At the r2SCAN with HSE06's shift level, amorphous (HfO$_{2}$)$_{0.67}$(SiO$_{2}$)$_{0.27}$(TiO$_{2}$)$_{0.06}$ (remark: a learned potential made the glass) shows a calculated E$_{g}$ (Tauc) of 4.61 eV and a refractive index n at λ = 633 nm of 1.944.